Calculated properties

the study of a defect (r2SCAN, against HSE06's band edges) gives an interstitial magnesium atom in low-temperature germanium disulfide (space group Fdd2, orthorhombic) a defect's formation energy in mid-gap, under the growth that favours it of 1.66 eV and an interstitial's formation energy in mid-gap, from its element of -1.23 eV.
r2SCAN+U with 2.4 eV on Fe predicts that the (001) facet of orthorhombic Fe2GaO2(BO3) (space group Pbam, orthorhombic) (on: cation, u: Fe 2.4) has an adsorption energy of H2O on a metal or metalloid ion of -0.82 eV, an adsorption energy of NH3 on a metal or metalloid ion of -1.07 eV and an adsorption energy of H2O on a metal or metalloid ion less that of NH3 of 0.25 eV.
the study of doping limits (r2SCAN+rVV10, against HSE06's band edges) predicts that orthorhombic Ag2GeS3 (space group Cmc21, orthorhombic) has a p-type doping limit above the valence-band top of -0.10 eV.
r2SCAN+U predicts that monoclinic Zn2MnPd2O8 (space group C2/m, monoclinic) has a density of 6.16 g/cm³ and an energy above competing phases of 31 meV/atom.
the study of doping limits (r2SCAN, against HSE06's band edges) predicts that monoclinic Mg3Al14O24 (space group Cm, monoclinic) has a n-type doping limit below the conduction-band bottom of 1.40 eV and a p-type doping limit above the valence-band top of 2.47 eV.
the study of doping limits (r2SCAN, against HSE06's band edges) predicts that chalcopyrite copper aluminum disulfide (space group I-42d, tetragonal) has a n-type doping limit below the conduction-band bottom of 1.47 eV and a p-type doping limit above the valence-band top of -0.28 eV.
r2SCAN predicts that monoclinic Sr2ZnMoO6 (space group P21/c, monoclinic) has a density of 5.78 g/cm³, an energy above competing phases of 2 meV/atom and a cohesive energy of 5.37 eV/atom.
r2SCAN predicts that hexagonal Zr2Ge (30-31) (space group P-62m, hexagonal) has a surface energy of 2.00 J/m².
r2SCAN predicts that monoclinic Sc4Pt3Cu (012) (space group Pm, monoclinic) has an adsorption energy of H by r2SCAN of -0.82 eV, an adsorption energy of CO by r2SCAN of -1.914 eV and an adsorption energy of H less that of CO by r2SCAN of 1.09 eV.
r2SCAN predicts that the (011) surface of MgTeO4 (space group P21/c) has a surface energy of 1.08 J/m².
the study of a defect (r2SCAN, against HSE06's band edges) gives substitutional ruthenium on the boron site in orthorhombic magnesium heptaboride (MgB7) (space group Imma, orthorhombic) a defect's formation energy in mid-gap, under the growth that favours it of 4.19 eV.
the study of a defect (r2SCAN, against HSE06's band edges, with one trapped carrier's self-interaction removed) predicts that an interstitial lithium atom in cubic pyrochlore scandium pyrogermanate has a defect's formation energy in mid-gap, under the growth that favours it of 1.63 eV and an interstitial's formation energy in mid-gap, from its element of -0.60 eV.
r2SCANh gives monoclinic Sr4MnSn5O16 (space group C2/m, monoclinic) a calculated least direct gap of 3.39 eV, a calculated band gap with spin-orbit coupling of 3.19 eV, a density of 5.53 g/cm³ and an energy above competing phases of 144 meV/atom.
the study of adsorption in HSE06+D4 (starting from r2SCAN's structures) gives orthorhombic Cd2GeP4 (001) (space group Pnma, orthorhombic) an adsorption energy of O by HSE06+D4 of -0.02 eV.
r2SCAN predicts that an interstitial phosphorus atom in Zr2GaC MAX phase (remark: with one Ga atom pushed out of its site) has a volume that one added P atom takes up of -1.0 Å³.
r2SCAN+U, without spin-orbit coupling, over all directions predicts that trigonal Mn4Ta2O9 (space group P-3c1, trigonal) has a mean electron effective mass of 1.23 electron masses.
r2SCAN gives LiY3Ga2 (space group P-3m1) a bulk modulus of 58 GPa.
r2SCAN gives trigonal Sc2In4O9 (space group P-3c1, trigonal) an energy of a vacancy of O in a face of 3.39 eV.
r2SCAN gives tetragonal LaYAu3 (space group P4/nmm, tetragonal) a bulk modulus of 84 GPa.
r2SCAN gives TlTi8Nb8Sb7O48 (space group P1) a shear modulus of 52 GPa and a Young's modulus of 134 GPa.
rev-vdW-DF2 predicts that rhombohedral TbH2Br (space group R-3m, rhombohedral) (remark: 4f moments left out) has a net magnetic moment of 0.00 μB per atom.
r2SCAN predicts that tetragonal NdScGe (space group I4/mmm, tetragonal) (remark: 4f moments left out) has a net magnetic moment of 0.33 μB per atom.
r2SCAN+rVV10 predicts that rhombohedral CaPbTe2 (space group R-3m, rhombohedral) has a bulk modulus of 43 GPa.
the study of a defect (r2SCAN+rVV10, against HSE06's band edges) gives substitutional silver on the mercury site in tetragonal Hg2Cd3SeS4 (space group I-4m2, tetragonal) a defect's formation energy in mid-gap, under the growth that favours it of 0.51 eV and a defect's formation energy in mid-gap on its cheapest site, under the growth that favours it of 0.51 eV.